With LDA, we obtain for a neutral Ge-on-C antisite in Ge5Si2C (Cmm2) (32-atom cell) an electronic DOS in a window of about ±0.4 eV centered on the Fermi energy of 0.066 states/eV per atom.
Calculations on a neutral H interstitial in Hf2ZrCo4Si4 (Immm) (33-atom cell) with r2SCAN yield a largest displacement magnitude among host-lattice atoms of 0.044 angstrom.
Calculations on a substitutional In impurity at the Au site (In_Au) (site 1 of 3) in orthorhombic La2Au4Ga3Si (C222) (site fraction 1/12) with PET-OMat-S (machine-learned potential) yield a substitution energy of 0.36 eV.
Calculations on rhombohedral Y3Se2 (R-3c) with PBEsol yield a mean atomic volume of 26.3 Å³/atom.
Calculations on S substituting for O in SrLa2O4 (Fd-3m) (1 in 16) with HSE06 yield an a-axis lattice constant of 10.39 angstrom, a mean dopant-site bond length (CN = 4) of 2.827 angstrom and a change in cell volume per atom of 2.718 %.
Calculations on monoclinic Al2B4As3PSb2 (Cm) with PBEsol yield a K_0 of 99 GPa.
With PBEsol, we obtain for a neutral O vacancy (Vac_O) (next to 1 Mo and 1 V) in tetragonal VNbMo2O10 (P4mm) (supercell of 28 atoms) an electronic DOS in a window of about ±0.4 eV centered on the Fermi energy of 0.302 states/eV per atom, an electron spin polarization in an energy window around E_F of 10.00 %, a total spin magnetic moment of the cell of 2.367 Bohr magnetons and a maximum site-projected spin moment of 0.793 Bohr magnetons.
With r2SCAN, we obtain for Co2PdPtNi5 (Cm) a Hill-averaged Poisson ratio of 0.317, a polycrystalline P-wave velocity of 5.429 km s⁻¹, a polycrystalline shear wave velocity of 2.811 km s⁻¹ and a Debye temperature from elastic wave velocities of 412.1 K.
Calculations on a sheet of WMo2Se4Te2 (Cm) (1 layer) with LDA (remark: doubtful) yield a conduction band minimum below the vacuum level of 4.36 eV.
With r2SCAN+D3(BJ), we obtain for a two-dimensional structure of beta-arsenic telluride (R-3m) (thickness 1 layer) an ionization energy of 4.96 eV.
Calculations on a neutral Ca vacancy (V_Ca) (4-fold site) in orthorhombic Ca5Sn3H (Fmmm) (36-atom simulation cell, with respect to the elemental phases) with PET-OMAD-S (machine-learned potential) yield an E_form of 2.63 eV.
With WC, we obtain for TaSi (P213) (remark: doubtful: it includes the strain energy of another functional's geometry) a formation energy per atom of -0.50 eV atom⁻¹.
With PBEsol, we obtain for a neutral Si vacancy in Cs2ZnSi (Cmcm) (32-atom cell, from the pure elements) (remark: doubtful) an E_form of 1.55 eV.
With BLYP+D3(BJ), we obtain for the (010) triclinic CsLiCdO2 surface (P-1) (t_film = 22.5 Å) a conduction band minimum below the vacuum level of 1.69 eV.
Calculations on a substitutional Pb impurity at the Ga site (Pb_Ga) (next to 12 Ga) in cubic HfGa7 (Fm-3m) (site fraction 1/28) with PET-OMAD-S (machine-learned potential) yield a substitution energy of 0.74 eV.
Calculations on a neutral La vacancy (V_La) (15-fold site) in orthorhombic La3Pd (Cmcm) (supercell size: 24 atoms, chemical potential limit: Pd-rich) with optB88-vdW (remark: doubtful: it includes the strain energy of another functional's geometry) yield an E_form of 1.54 eV.
Calculations on a two-dimensional structure of CaI2 (calcium iodide) with PBEsol yield an ionization energy of 6.67 eV.
With r2SCAN, we obtain for the (010) monoclinic KSnH surface (P21/m) (t_film = 6.9 Å) an ionization energy of 2.89 eV.
Calculations on the (100) orthorhombic YScAg4 surface (Cmmm) (t_film = 7.6 Å) with r2SCAN+rVV10 yield an electron work function of 3.86 eV.
With HSE06, we obtain for the (100) orthorhombic CsHg2InSe4 surface (I222) (t_film = 13.7 Å) a surface energy of 0.27 J/m2.
Calculations on the (311) surface of cubic Cu3Ge (copper germanide) (Pm-3m) (t_film = 5.5 Å) with r2SCAN yield a ⟨d_NN⟩ of 2.455 angstrom, a film thickness (nucleus to nucleus) of 4.325 angstrom and a shortest interatomic distance d_min of 2.427 angstrom.
With HISS, we obtain for neutral P on the S site (P_S) in a sheet of Ag2CdP2S6 (supercell of 33 atoms) (remark: doubtful) a conduction band minimum below the vacuum level of 5.02 eV.
Calculations on trigonal Ni2AgCuAl6 (P3m1) with WC yield an electronic DOS in a window of about ±0.4 eV centered on the Fermi energy of 0.211 states/eV per atom.
Calculations on TiIrCoAl (P4mm) with HSE06 (remark: doubtful: it includes the strain energy of another functional's geometry) yield a formation energy per atom of -0.71 eV atom⁻¹.